DFT results

| formula | case | method | remark | result |
|---|---|---|---|---|
| bare (0001) surface of α-Al2O3 | etch step PF3(g) → F (on 1 Al) + PF2 (on 1 Al and 1 O), with the surface's Al-O parted (PF3 breaking its P-F bond), 1.37 nm² slab model | transition-state theory on rev-vdW-DF2//r2SCAN+rVV10 | not checked against measurements | log₁₀ of the barrier-crossing rate (s⁻¹ per free site) from the gas phase at 600 °C and 1 Torr 3.5; log10 of the rate constant in s⁻¹ for reaction from the adsorbed state at 25 °C 8.7; log10 of the rate constant in s⁻¹ for reaction from the adsorbed state at 250 °C 10.0; log10 of the rate constant in s⁻¹ for reaction from the adsorbed state at 600 °C 10.7 |
| pristine Cu(100) | surface Cu atom (bonded to 8 Cu, and to Cl of the adsorbate; level with the adsorbate-free surface's top heavy atom; one of 4 alike) beside the adsorbed product of the step SiH2Cl2 → SiH2Cl* + Cl*, adsorption density 0.99 nm⁻² | r2SCAN ΔSCF on r2SCAN+rVV10 geometries | its lab check passed, but had no case like this; the product may have lower forms | Cu 2p3/2 binding energy (referenced to the Fermi level, calibrated to one measured line) 932.52 eV; binding energy offset of the copper 2p3/2 photoemission peak from the substrate's own peak -0.28 eV; Cu 2p3/2 initial-state shift vs. the substrate line -0.59 eV; core-hole screening contribution to the Cu 2p3/2 BE shift relative to the substrate signal 0.31 eV |